Simulation summary

| formula | symmetry | method | result |
|---|---|---|---|
| V₂O₃(SeO₄)₂ | C2/c | r²SCAN | root-mean-square displacement of V along one axis at 0 K 0.042 Å; root-mean-square displacement of Se along one axis at 0 K 0.036 Å; root-mean-square displacement of O along one axis at 0 K 0.062 Å |
| PtGaO₄ | I4₁md | r²SCAN | root-mean-square displacement of Pt along one axis at 0 K 0.023 Å; root-mean-square displacement of Ga along one axis at 0 K 0.036 Å; root-mean-square displacement of O along one axis at 0 K 0.051 Å |
| ordered In₀.₅Al₀.₅P | P4̄m2 | r²SCAN | root-mean-square displacement of In along one axis at 0 K 0.040 Å; root-mean-square displacement of Al along one axis at 0 K 0.052 Å; root-mean-square displacement of P along one axis at 0 K 0.048 Å |
| Ca(N₃)₂·2H₂O | P2₁/c | r2SCAN+rVV10 | root-mean-square displacement of Ca along one axis at 0 K 0.052 Å; root-mean-square displacement of O along one axis at 0 K 0.068 Å; root-mean-square displacement of N along one axis at 0 K 0.069 Å; root-mean-square displacement of H along one axis at 0 K 0.133 Å |
| LaCu₂Si₂ | I4/mmm | r²SCAN | root-mean-square displacement of La along one axis at 0 K 0.033 Å; root-mean-square displacement of Cu along one axis at 0 K 0.046 Å; root-mean-square displacement of Si along one axis at 0 K 0.049 Å |
| TaB | Cmcm | r²SCAN | root-mean-square displacement of Ta along one axis at 0 K 0.024 Å; root-mean-square displacement of B along one axis at 0 K 0.053 Å |
| thiospinel Ni₂CoS₄ | - | r²SCAN | root-mean-square displacement of Ni along one axis at 0 K 0.040 Å; root-mean-square displacement of Co along one axis at 0 K 0.041 Å; root-mean-square displacement of S along one axis at 0 K 0.047 Å |
| Ag₂MnSnSe₄ | Pmn2₁ | r2SCAN+rVV10 | root-mean-square displacement of Ag along one axis at 0 K 0.058 Å; root-mean-square displacement of Mn along one axis at 0 K 0.055 Å; root-mean-square displacement of Sn along one axis at 0 K 0.042 Å; root-mean-square displacement of Se along one axis at 0 K 0.049 Å |